BEEF-vdW run on Au4InSb3 [Cmmm], +1.5% biaxial strain in the (010) plane finished: near-Fermi-level density of states (DOS, window half-width ≈ 0.2 eV) = 0.497 states/eV per atom, ΔE vs. the undeformed cell = 4.136 meV/atom, average in-plane stress (tensile positive) = 1.790 GPa
DFT-HSE06 run on FeCuSe3 [R-3] finished: near-Fermi-level density of states (DOS, window half-width ≈ 0.2 eV) = 0.444 states/eV per atom, maximum spin magnetic moment on a single atom = 3.145 μB
DFT-PBEsol run on Y3Pd2Mg4 [C2/m] finished: near-Fermi-level density of states (DOS, window half-width ≈ 0.2 eV) = 0.596 states/eV per atom
SCAN run on L12 VCo3, +1% biaxial strain in the (111) plane finished: near-Fermi-level density of states (DOS, window half-width ≈ 0.2 eV) = 0.598 states/eV per atom, average Fermi velocity = 3.157 10⁵ m/s